{"compound": "gaseous Ta(NtBu)(NH2)2", "system": "name: diamido(tert-butylimido)tantalum", "method": "binary-encounter-Bethe (BEB) theory on Hartree-Fock orbitals with an ωB97M-V threshold", "remark": "not checked against measurements; Hartree-Fock's electronic state may differ from DFT's", "electron-impact ionisation rate coefficient for Maxwellian electrons at kT = 2 eV [m³/s]": 1.1e-15, "electron-impact ionisation rate coefficient for Maxwellian electrons at kT = 3 eV [m³/s]": 6.3e-15, "electron-impact ionisation rate coefficient for Maxwellian electrons at kT = 5 eV [m³/s]": 3.5e-14, "electron-impact ionisation rate coefficient for Maxwellian electrons at kT = 10 eV [m³/s]": 1.7e-13}
{"compound": "free pair of neutral gallium and xenon atoms", "system": "interaction energy as a fraction of the bare internuclear repulsion, lowest state identified", "method": "scalar-relativistic r2SCAN", "remark": "not checked against measurements", "Coulomb screening function at an internuclear distance of 2.2 Å": 0.000231, "Coulomb screening function at an internuclear distance of 2.4 Å": 0.000124, "Coulomb screening function at an internuclear distance of 2.6 Å": 6.29e-05, "Coulomb screening function at an internuclear distance of 2.8 Å": 2.84e-05, "Coulomb screening function at an internuclear distance of 3 Å": 9.79e-06, "Coulomb screening function at an internuclear distance of 3.25 Å": -1.19e-06}
{"compound": "gas-phase reaction ReCp(C2Me2)(CO)2 → ReCp(C2Me2)(CO) + CO", "system": "C2Me2: 2-butyne", "method": "PBE0-D3(BJ)", "Re-C bond length to the leaving ligand in the reactant [angstrom]": 1.892, "overall Wiberg-Mayer bond order between the leaving ligand and the rest of the complex": 1.21, "relaxed force constant of the dissociating bond [N/m]": 407, "atoms-in-molecules (AIM) charge on the leaving ligand in the reactant [e]": -0.35, "ΔE_elec for dissociation into unrelaxed fragments [kJ mol⁻¹]": 334}
{"compound": "molecule of O2 occupying an interstice in an amorphous oxide of In and Zn in the atomic ratio 5:1", "system": "charge -1, as a superoxide ion, with O bonded to In at 2.31 Å, In at 2.39 Å, and O bonded to In at 2.35 Å", "method": "r2SCAN", "remark": "a learned potential made the glass; in a larger cell the conduction band may take its electrons", "d(O–O) [angstrom]": 1.318, "highest harmonic vibrational frequency of the defect atoms (host fixed) [cm-1]": 1182, "average partial charge of that oxygen from Bader analysis [e]": -0.39}